First-principles data

Q: What does optB88-vdW//rev-vdW-DF2 give for the loss of the CH3CH(CH2)CH3 ligand from Al(CH3CH(CH2)CH3)I2* to form AlI2* and CH3CH(CH2)CH3* on the Al-terminated (110) surface of Al3Ta (remark: the same calculation in rev-vdW-DF2 missed its lab check; no saddle was found on the path; the top lies below the separated reactants or products)?
A: The Ea along the proposed path (from the adsorbed reactant) is 0.31 eV and the barrier along the proposed path, relative to the gas-phase reactant is -2.04 eV.

Q: What does LDA give for monoclinic (P21/c) HfO2 with Ce on 6.25% of the cation sites, with the dopants filling adjacent cation planes in turn, normal to the polar phase's b axis (stress-free, Hf30Ce2O64 cell) (remark: not checked against measurements)?
A: The relative energy with respect to the ferroelectric Pca2_1 phase is -33.9 meV per formula unit.

Task: estimate the PBEsol on rescaled r²SCAN geometries result for a free-standing 3.1 nm thick (111) film of Cu in Fm-3m (15 atomic layers).
Answer: electronic density of states at the Fermi energy, N(EF) 0.304 states/(eV atom)

Task: estimate the PBEsol on HSE06 geometries result for a complex of an As dopant on a Si site and a vacancy on the C sublattice (As(Si)–V(C)) in 4H-carborundum (4H polytype, charge +2, spin 1/2, on the hexagonal site of C and the hexagonal site of Si, about C3v symmetry, nucleus: Si with 4 C at 1.87 to 1.93 Å, 5.33 Å from the atom with the most spin, mean of 6 alike) (remark: the isotropic part lacks core polarization).
Answer: ²⁹Si Fermi contact term -3.58 MHz and ²⁹Si dipolar hyperfine coupling T (A∥ = a_iso + 2T) -0.24 MHz